## (111) double perovskite La2MgO6Pt surface, outermost layer O, subsurface 3 O, from the bulk band edges
r2SCAN results
ionization potential: 5.60 eV

## (010) C16H14CaN2O4 surface (space group C2/c), outermost layer 2 O, subsurface 2 H and 2 H, from the bulk band edges
HSE06 results
ionization potential: 6.85 eV

## ilmenite NiTiO3 (space group R-3), (01-12) surface, ending in O over O and NiTi, from the bulk band edges
r2SCAN+U results
ionization potential: 6.59 eV

## (100) zircon-type holmium orthovanadate surface, outermost layer O, subsurface HoVO2, from the bulk band edges
r2SCAN results
remark: 4f levels left out
ionization potential: 8.02 eV

## (110) LiO6ScSi2 surface (space group C2/c), outermost layer O, subsurface Sc, from the bulk band edges
HSE06 results
ionization potential: 8.71 eV

## (10-10) SeSr3Te2 surface (space group P-3m1), outermost layer a half-occupied layer of SrSe, subsurface SrTe, from the bulk band edges
r2SCAN+rVV10 results
ionization potential: 4.55 eV

## MgZnS2 (space group P3m1), (10-10) surface, ending in ZnS over MgS, from the bulk band edges
HSE06 results
ionization potential: 7.46 eV

## WO3 (tungsten(VI) oxide) (space group P21/c), (001) surface, outermost layer O, subsurface WO2, from the bulk band edges
r2SCAN results
ionization potential: 8.30 eV

## pyrite FeS2 (space group Pa-3), (110) surface, ending in S over Fe2S2, from the bulk band edges
r2SCAN results
ionization potential: 5.67 eV

## (01-12) F6LiRu surface (space group R-3), outermost layer F, subsurface 2 F, from the bulk band edges
r2SCAN results
ionization potential: 9.18 eV

## (10-11) Ru3Sb2Zr2 surface (space group R3m), outermost layer Sb, subsurface Ru, Zr, Ru, Sb and Ru, from the bulk band edges
r2SCAN results
ionization potential: 4.22 eV

## Na2CN2 (disodium cyanamide) (space group C2/m), (010) surface, outermost layer Na2CN2, subsurface Na2CN2, from the bulk band edges
HSE06 results
ionization potential: 5.08 eV